DFT results

PBE run on W3MoSe8 in Pmm2, ε_biax = +3% in the (010) plane finished: directionally averaged hole effective mass (harmonic mean) = 0.716 mₑ
rev-vdW-DF2 run on Sc2PCl2Br in P2/m (remark: doubtful) finished: directionally averaged hole effective mass (harmonic mean) = 2.493 mₑ
PBE run on rock salt CaSe, P = 0.5 GPa finished: directionally averaged hole effective mass (harmonic mean) = 0.401 mₑ
LDA run on NbOCl3 in P4_2/mnm, P = 3 GPa finished: directionally averaged hole effective mass (harmonic mean) = 1.081 mₑ
r2SCAN run on CuBiF4 in R-3m, P = 7.5 GPa (remark: doubtful) finished: directionally averaged hole effective mass (harmonic mean) = 5.724 mₑ
PBE run on ferroelectric LiNbO3 in R3c finished: directionally averaged hole effective mass (harmonic mean) = 2.035 mₑ
PBEsol run on W3MoO12 in Pmm2, under uniaxial strain of -1.5% in the [001] direction (remark: doubtful) finished: directionally averaged hole effective mass (harmonic mean) = 1.646 mₑ
PBE run on PtPdF8 in C2, under uniaxial strain of +1% in the [100] direction (remark: doubtful) finished: directionally averaged hole effective mass (harmonic mean) = 3.346 mₑ